{"compound": "mono-H-terminated Ge(111), one H per top-layer Ge", "system": "etch step (*Ge)GeI3 + I(g) → *Ge• + GeI4(g) (I• breaking the last Ge-Ge back bond), 1.25 nm² surface cell", "method": "r2SCAN+rVV10", "remark": "other bonds change too", "Ge-I separation at the saddle point (bond formed in the reaction) [Å]": 3.05, "Ge-Ge interatomic distance at the saddle point, a bond the reaction breaks [Å]": 2.58, "lower bound on the barrier's imaginary frequency along the reaction coordinate at the transition state [cm-1]": 92}